First-principles data

DFT (r2SCAN) gives Mg3LuTi2N3O3 (space group C2/m, monoclinic) a formation energy of -2.3 eV per atom.